Compound & Space group & System & Theory & Remark & Total effective activation energy Q for diffusion perpendicular to the c axis by the Mo antisite/vacancy defect pair at 300 °C, sum of formation and migration terms [eV] \\
\hline
molybdenum silicide MoSi$_{2}$ & I4/mmm & Mo excess of 0.2 at.% & r²SCAN + dilute-defect thermodynamics & this method missed its lab check on diffusion in compounds; uses lower magnetic states in which it wasn't relaxed; may not be converged with the cell's size & 1.27 \\